Calculated properties

We ran rev-vdW-DF2 on the reaction Ru(acac)2(CO)2* → Ru(acac)(CO)2* + acac* on Al-terminated RuAl(100) precovered with 11.2 H per nm² (1.61 nm² cell, acac: acetylacetonate) (remark: the saddle is mainly another motion than the bond's breaking) and found that its ruthenium-carbon distance in the activated complex (bond being broken) is 3.67 Å, its ν_imag of the transition state (magnitude, slab frozen) is 31 cm-1, its transition-state net Bader charge of the adsorbate is -3.47 e and its zero-point vibrational energy correction to the forward reaction barrier is -0.01 eV. When the reaction Ru(cyclo[CH2CHCHCHCHCH])(PhEt)* → Ru(PhEt)* + cyclo[CH2CHCHCHCHCH]* on Ru(10-11) (PhEt: ethylbenzene) is calculated with rev-vdW-DF2 (remark: the saddle is mainly another motion than the bond's breaking), the ruthenium-carbon distance in the activated complex (bond being broken) is 2.39 Å, the ν_imag of the transition state (magnitude, slab frozen) is 89 cm-1, the transition-state net Bader charge of the adsorbate is -0.77 e and the zero-point vibrational energy correction to the forward reaction barrier is -0.05 eV.